First-principles data

Nb5Se4 (space group No. 87) / r²SCAN / ΔHf -0.80 eV per atom
BaBAsO5 (space group No. 152) / r²SCAN / ΔHf -2.38 eV per atom
Cs3CuSiTe4 (space group Cm) / r²SCAN / ΔHf -0.81 eV per atom
YAl(BO3)2 (space group No. 148) / r²SCAN / ΔHf -3.16 eV per atom
Ba4ZrN4 (space group No. 2) / r²SCAN / ΔHf -1.01 eV per atom
CaPb2TeO6 (space group No. 146) / HSE / ΔHf -1.49 eV per atom
Lu4SnGe2O12 (space group Cm) / HSE / ΔHf -2.78 eV per atom
Ag3Sn2Si3P6 (space group No. 217) / r2SCANh / ΔHf -0.17 eV per atom
LiGe3N4 (space group No. 29) / r2SCAN+rVV10 / ΔHf -0.41 eV per atom
MgSi2P2Cl2 (space group R-3m) / r2SCAN+rVV10 / ΔHf -1.05 eV per atom
YCu3Sc2S6 (space group No. 62) / r²SCAN / ΔHf -1.52 eV per atom
monoclinic double perovskite Sr2CaMoO6 / r²SCAN / ΔHf -2.94 eV per atom
La3Al (space group No. 221) / r2SCAN+rVV10 / ΔHf -0.23 eV per atom
chalcopyrite magnesium silicon diphosphide (space group No. 122) / r2SCANh / ΔHf -0.54 eV per atom
LiNbIr8 (space group No. 8) / r²SCAN / ΔHf -0.29 eV per atom
MoReN (space group P63mc) / GGA-PBEsol / ΔHf -0.34 eV per atom
Nb2RuB2 (space group No. 128) / r²SCAN / ΔHf -0.69 eV per atom
K4ZnGa12P10 (space group I-43m) / r²SCAN / ΔHf -0.48 eV per atom
BaMgCdAs2 (space group No. 67) / HSE06+D3 / ΔHf -0.93 eV per atom
BaIr4B4 (space group P42/n) / r²SCAN / ΔHf -0.45 eV per atom
CsVN2 (space group No. 64) / r²SCAN / ΔHf -0.94 eV per atom
ScZrN2 (space group P4/nmm) / r²SCAN / ΔHf -2.09 eV per atom
KIn2PTe2 (space group No. 115) / r2SCAN+rVV10 / ΔHf -0.66 eV per atom
Ba2Ta3Nb12O32 (space group No. 146) / r²SCAN / ΔHf -2.93 eV per atom
Cs2LiTaO4 (space group No. 70) / r2SCANh / ΔHf -2.42 eV per atom
Tl2InAlTe4 (space group No. 125) / r2SCAN+rVV10 / ΔHf -0.51 eV per atom
ZnCoS2 (space group No. 115) / r2SCAN+rVV10 / ΔHf -0.72 eV per atom
Sr4O3 (space group No. 166) / r2SCAN+rVV10 / ΔHf -2.54 eV per atom
Cu2TiTe3 (space group C222) / r2SCAN+rVV10 / ΔHf -0.42 eV per atom
Pt4Zn3Ga (space group No. 47) / optB86b-vdW / ΔHf -0.56 eV per atom
Al3BC (space group No. 194) / r²SCAN / ΔHf -0.19 eV per atom
Cu3ZnS3Cl (space group No. 160) / r²SCAN / ΔHf -0.53 eV per atom